orthorhombic Nb5Cu (#65), cell parameters taken from V5Cu | PET-OMat-S (machine-learned potential) (remark: without LO-TO splitting) | top optical phonon: 357 cm⁻¹
tetragonal Ba4LiZn (#123) | optPBE-vdW | density of states within about 0.2 eV of the Fermi level: 1.246 states/eV per atom
hexagonal Sr2NiAl2Ga (#187), cell parameters taken from Sr2PdAl2Ga | r2SCAN | calculated band gap: 0.00 eV
V3GeS8 (Immm) | r2SCAN | volume: 18.6 Å³ per atom
trigonal PtPbPO6 (#149), cell parameters taken from PtPbAsO6 | PBEsol | lowest optical phonon at the zone centre (negative if imaginary): 85.05 cm⁻¹
tetragonal NiGa2S4 (#82) | LDA | net moment: 0.28 μB per atom
tetragonal Ga4As2PSb (#82) | PET-OMat-S (machine-learned potential) | volume: 24.5 Å³ per atom
trigonal Mg2Pd3Sn (#164) | HSE06 | volume: 16.5 Å³ per atom